Simulation summary

Q: What does WC give for HfW₃N₄ (C2/m)?
A: The electronic DOS in a window of about ±0.2 eV centered on the Fermi energy is 0.392 states/eV per atom.

Task: estimate the LDA result for NiZrGeAs (P4/nmm) (at 8 GPa) (remark: doubtful: the average over energy may be far from the value at the Fermi level itself, and can even change the other way).
Answer: electronic DOS in a window of about ±0.2 eV centered on the Fermi energy 0.774 states/eV per atom

Task: estimate the PBEsol result for Nb3CAs (Cmcm) (on the lattice of V3CAs).
Answer: electronic DOS in a window of about ±0.2 eV centered on the Fermi energy 0.429 states/eV per atom, shear modulus (VRH average) 151.0 GPa, Hill-averaged Young's modulus 412.1 GPa, VRH Poisson's ratio 0.364, longitudinal wave speed cL in a polycrystal 8.266 km/s and polycrystalline transverse sound velocity 3.819 km/s

Q: What does r2SCAN+rVV10 give for HfSiC₂ (Pmm2)?
A: The electronic DOS in a window of about ±0.2 eV centered on the Fermi energy is 0.342 states/eV per atom and the mean Fermi speed is 6.128 10⁵ m/s.

Q: What does r²SCAN give for Cr₄Mo₃ (C2/m) (+0.75% biaxial strain in the (001) plane)?
A: The electronic DOS in a window of about ±0.2 eV centered on the Fermi energy is 0.683 states/eV per atom, the strain energy is 2.166 meV/atom and the mean in-plane stress σ∥ (positive = tensile) is 3.520 GPa.

Q: What does r²SCAN give for PtPdHgIn (Pmmm)?
A: The electronic DOS in a window of about ±0.2 eV centered on the Fermi energy is 0.415 states/eV per atom and the mean Fermi speed is 7.207 10⁵ m/s.

Q: What does r²SCAN give for Zr4AsSe5 (C2/m) (+2.4% biaxial strain in the (001) plane)?
A: The electronic DOS in a window of about ±0.2 eV centered on the Fermi energy is 0.414 states/eV per atom, the strain energy is 12.51 meV/atom and the mean in-plane stress σ∥ (positive = tensile) is 3.389 GPa.

Q: What does PBEsol give for Nb₂Ga₃ (Cmcm)?
A: The electronic DOS in a window of about ±0.2 eV centered on the Fermi energy is 0.479 states/eV per atom.

Q: What does WC give for Pd₅Cu₃ (P4/mmm)?
A: The electronic DOS in a window of about ±0.2 eV centered on the Fermi energy is 1.147 states/eV per atom.

Q: What does PBEsol+SOC give for CoCu₂In₃ (P3̄m1)?
A: The electronic DOS in a window of about ±0.2 eV centered on the Fermi energy is 0.371 states/eV per atom.

Task: estimate the MS-B86bl result for V2FeCo3 (C2) (+4.5% biaxial strain in the (001) plane) (remark: doubtful).
Answer: electronic DOS in a window of about ±0.2 eV centered on the Fermi energy 1.034 states/eV per atom, spin polarization P close to the Fermi level -31.45 % and maximum site-projected spin moment 2.378 Bohr magnetons

Task: estimate the GW (G0W0 from PBE) result for CoNi (Pm-3m).
Answer: electronic DOS in a window of about ±0.2 eV centered on the Fermi energy 1.923 states/eV per atom and spin polarization P close to the Fermi level -81.83 %

Task: estimate the optPBE-vdW result for Ca₂LaPt₂PdGe₃ (Amm2).
Answer: electronic DOS in a window of about ±0.2 eV centered on the Fermi energy 0.553 states/eV per atom

Q: What does r2SCAN+D3(BJ) give for HfTaSnS₆ (Cm) (on the lattice of HfVSnS6)?
A: The electronic DOS in a window of about ±0.2 eV centered on the Fermi energy is 0.223 states/eV per atom.

Task: estimate the PBEsol result for Zr₆RuRh (I4/mmm) (-3.6% biaxial strain in the (001) plane, other dimensions held).
Answer: electronic DOS in a window of about ±0.2 eV centered on the Fermi energy 0.825 states/eV per atom, strain energy 51.46 meV/atom and mean in-plane stress σ∥ (positive = tensile) -12.68 GPa

Q: What does LDA give for Al₂GaP₂As (I4mm)?
A: The electronic DOS in a window of about ±0.2 eV centered on the Fermi energy is 0.430 states/eV per atom.

In the lab, FeCo (ordered CsCl type, Pm-3m) shows an ordered moment of 3.05 μB (for Fe, approximate).
Q: What does LDA+SOC give for FeCo (Pnma)?
A: The electronic DOS in a window of about ±0.2 eV centered on the Fermi energy is 1.667 states/eV per atom, the maximum site-projected spin moment is 2.263 Bohr magnetons and the maximum magnitude of the site-projected orbital moment is 0.059 Bohr magnetons.

Q: What does r²SCAN give for Nb₃TiB₂Sn₂ (P3m1) (on the lattice of Nb3TiC2Sn2)?
A: The electronic DOS in a window of about ±0.2 eV centered on the Fermi energy is 0.437 states/eV per atom, the shear modulus (VRH average) is 98.35 GPa, the Hill-averaged Young's modulus is 249.4 GPa, the C11 is 272.5 GPa, the C12 is 120.3 GPa and the C13 is 129.8 GPa.

Q: What does PBEsol give for Ba₃TaO₆ (C2/m)?
A: The electronic DOS in a window of about ±0.2 eV centered on the Fermi energy is 1.116 states/eV per atom.

Q: What does r²SCAN give for CoCu₂ (I4/mmm)?
A: The electronic DOS in a window of about ±0.2 eV centered on the Fermi energy is 0.666 states/eV per atom, the mean Fermi speed is 3.953 10⁵ m/s, the spin polarization P close to the Fermi level is -59.44 % and the maximum site-projected spin moment is 1.862 Bohr magnetons.

Task: estimate the optB88-vdW result for NaCu2LaP2 (P-3m1).
Answer: electronic DOS in a window of about ±0.2 eV centered on the Fermi energy 0.124 states/eV per atom

Q: What does OFR2 give for V₅W₃ (P4/mmm)?
A: The electronic DOS in a window of about ±0.2 eV centered on the Fermi energy is 1.124 states/eV per atom.

Q: What does LDA give for Re₆CoNi (P6̄m2) (on the lattice of Cu6CoNi)?
A: The electronic DOS in a window of about ±0.2 eV centered on the Fermi energy is 0.701 states/eV per atom.

Task: estimate the optB88-vdW+U+SOC result for Gd2AgZn (P4/mmm) (+2% biaxial strain in the (001) plane).
Answer: electronic DOS in a window of about ±0.2 eV centered on the Fermi energy 0.724 states/eV per atom, maximum site-projected spin moment 6.976 Bohr magnetons and maximum magnitude of the site-projected orbital moment 0.004 Bohr magnetons